- In8P3Sb5 (space group P4mm), S substituting for P (site 1 of 3), 1 in 6: DFT (LDA) density of electronic states g(E) within roughly 0.4 eV on either side of the Fermi level 0.405 states/eV per atom
- Mg5TiIr6 (space group Immm): HISS density of electronic states g(E) within roughly 0.4 eV on either side of the Fermi level 0.299 states/eV per atom
- ordered W0.75Mo0.25N (space group Pmn21): hybrid DFT (HSE06) density of electronic states g(E) within roughly 0.4 eV on either side of the Fermi level 0.428 states/eV per atom
- AgCu8In3 (space group P3m1), neutral v(Cu) defect (site 2 of 4), 36-atom cell: DFT (PBEsol) density of electronic states g(E) within roughly 0.4 eV on either side of the Fermi level 0.319 states/eV per atom
- Mg4RhAg (space group P4/mmm), Cu(Ag) defect, 1 in 4: DFT (r2SCAN) (remark: doubtful) density of electronic states g(E) within roughly 0.4 eV on either side of the Fermi level 0.276 states/eV per atom
- YBiSe (space group P4/nmm), S(Se) defect, 25% S: AM05 (remark: doubtful: the k-mesh, or the interpolation on it, may be too coarse) density of electronic states g(E) within roughly 0.4 eV on either side of the Fermi level 0.226 states/eV per atom
- Rh7Al (space group Fm-3m), Cu(Rh) defect (next to 2 Al and 10 Rh), 1 in 28: hybrid DFT (HSE06) density of electronic states g(E) within roughly 0.4 eV on either side of the Fermi level 0.626 states/eV per atom
- Ti2RhPtGa2 (space group P-6m2), neutral Ti vacancy, 36-atom cell: DFT (r2SCAN) density of electronic states g(E) within roughly 0.4 eV on either side of the Fermi level 0.626 states/eV per atom
- MgYZn4 (space group P6/mmm), neutral v(Y) defect, 36-atom cell: DFT (PBEsol) density of electronic states g(E) within roughly 0.4 eV on either side of the Fermi level 0.441 states/eV per atom
- V2Pt3 (space group I4/mmm), Ir(Pt) defect (next to 8 Pt and 4 V), 1 in 15: DFT (r2SCAN) density of electronic states g(E) within roughly 0.4 eV on either side of the Fermi level 0.742 states/eV per atom
- SrAuIn (space group Pnma): MGGAC density of electronic states g(E) within roughly 0.4 eV on either side of the Fermi level 0.465 states/eV per atom
- Nb2Pt9Au (space group P4/mmm), neutral H interstitial, 24-atom cell: DFT (PBEsol) density of electronic states g(E) within roughly 0.4 eV on either side of the Fermi level 0.463 states/eV per atom
- Ba2Au4ZnGa3 (space group C222), Pb(Ga) defect (4-fold site), 1 in 9: DFT (PBEsol) density of electronic states g(E) within roughly 0.4 eV on either side of the Fermi level 0.511 states/eV per atom
- YCuZnAl2 (space group I4mm), neutral v(Zn) defect, 25-atom cell: DFT (r2SCAN) (remark: doubtful: the average over energy may be far from the value at the Fermi level itself, and can even change the other way) density of electronic states g(E) within roughly 0.4 eV on either side of the Fermi level 0.421 states/eV per atom
- Ti6GaSi (space group P-6m2), neutral Ti vacancy (site 2 of 2), 24-atom cell: hybrid DFT (HSE06) density of electronic states g(E) within roughly 0.4 eV on either side of the Fermi level 0.617 states/eV per atom
- Zr6AgIn (space group Pm-3), Ga(In) defect, 1 in 4: SCAN+rVV10 density of electronic states g(E) within roughly 0.4 eV on either side of the Fermi level 0.912 states/eV per atom